Computed values

With PET-MAD corrected by r2SCAN, by classical dynamics at 300 K, we obtain for CaHgZn2O4 (space group I-42m) (temperature: 1600) a linear thermal expansion coefficient at 300 K from molecular dynamics with a DFT-corrected potential of 6.0 ppm/K.